Calculated properties

Formula, Symmetry, Theory, Result
tetragonal DyCoIn5, "P4/mmm, No. 123", r2SCAN, interband ε2 (3 eV) 17; interband ε2 (5 eV) 7.4
SrCaGaSn, Amm2, r2SCAN, interband ε2 (3 eV) 12; interband ε2 (5 eV) 5.6
tetragonal Ca2Rh5ZnAs2, "P4/mbm, No. 127", r2SCAN, interband ε2 (0.5 eV) 64; interband ε2 (0.75 eV) 44; interband ε2 (1 eV) 34; interband ε2 (1.25 eV) 27; interband ε2 (1.5 eV) 20; interband ε2 (2 eV) 19
trigonal Rh2Cu, "P-3m1, No. 164", r2SCAN, interband ε2 (0.5 eV) 169; interband ε2 (0.75 eV) 124; interband ε2 (1 eV) 70; interband ε2 (1.25 eV) 43; interband ε2 (1.5 eV) 35; interband ε2 (2 eV) 23